First-principles data

[r²SCAN] tetragonal PdNiLa₂ (#123): volumetric mass density = 7.877 g/cm3, mean nearest-neighbor separation = 3.095 Å, unit cell dimension a = 3.586 Å, lattice constant c = 7.259 Å, average distance from the Ni site to its 8 nearest neighbors = 3.070 Å
[r²SCAN] monoclinic NbTaAsN (#7): volumetric mass density = 9.201 g/cm3, mean nearest-neighbor separation = 2.161 Å, unit cell dimension a = 4.846 Å, unit-cell edge length b = 4.995 Å, lattice constant c = 6.239 Å, angle between the a and c axes of the conventional cell = 119.9 deg
[r²SCAN] Mg2Sc6N (Fm-3m): volumetric mass density = 2.888 g/cm3, mean nearest-neighbor separation = 2.445 Å, unit cell dimension a = 9.143 Å, average distance from the N site to its 6 nearest neighbors = 2.220 Å
[r²SCAN] CdHg2Zn3Te6 (Pmm2): volumetric mass density = 6.412 g/cm3, mean nearest-neighbor separation = 2.719 Å, unit cell dimension a = 4.466 Å, unit-cell edge length b = 4.470 Å, lattice constant c = 19.14 Å, average distance from the Te site to its 4 nearest neighbors = 2.747 Å
[HSE] orthorhombic CuCaCsSe₂ (#67): volumetric mass density = 3.788 g/cm3, mean nearest-neighbor separation = 2.673 Å, unit cell dimension a = 7.551 Å, unit-cell edge length b = 15.77 Å, lattice constant c = 5.809 Å, average distance from the Ca site to its 4 nearest neighbors = 2.869 Å
[GGA-PBEsol] HgBe3S2Te2 (Cm): volumetric mass density = 5.495 g/cm3, mean nearest-neighbor separation = 2.328 Å, unit cell dimension a = 31.92 Å, unit-cell edge length b = 3.518 Å, lattice constant c = 5.913 Å, angle between the a and c axes of the conventional cell = 95.27 deg
[HSE] trigonal HgBe₃S₃Se (#156): volumetric mass density = 4.779 g/cm3, mean nearest-neighbor separation = 2.173 Å, unit cell dimension a = 3.625 Å, lattice constant c = 12.30 Å, average distance from the Hg site to its 4 nearest neighbors = 2.489 Å
[r²SCAN] monoclinic ScYLi₂Se₂S₂ (#10): volumetric mass density = 3.729 g/cm3, mean nearest-neighbor separation = 2.669 Å, unit cell dimension a = 6.702 Å, unit-cell edge length b = 3.883 Å, lattice constant c = 6.741 Å, angle between the a and c axes of the conventional cell = 110.2 deg
[r²SCAN] cubic Ag₂ScMg (#225): volumetric mass density = 6.263 g/cm3, mean nearest-neighbor separation = 2.906 Å, unit cell dimension a = 6.711 Å, average distance from the Ag site to its 8 nearest neighbors = 2.906 Å
[r²SCAN] BeMgSe2 (I-42d): volumetric mass density = 3.722 g/cm3, mean nearest-neighbor separation = 2.336 Å, unit cell dimension a = 5.644 Å, lattice constant c = 10.71 Å, average distance from the Mg site to its 4 nearest neighbors = 2.565 Å
[r²SCAN] tetragonal Ni₂YGeSb (#107): volumetric mass density = 7.548 g/cm3, mean nearest-neighbor separation = 2.516 Å, unit cell dimension a = 4.148 Å, lattice constant c = 10.25 Å, average distance from the Sb site to its 5 nearest neighbors = 2.529 Å
[r²SCAN] cubic Sn₂Pd (#225): volumetric mass density = 8.390 g/cm3, mean nearest-neighbor separation = 2.806 Å, unit cell dimension a = 6.481 Å, average distance from the Sn site to its 4 nearest neighbors = 2.806 Å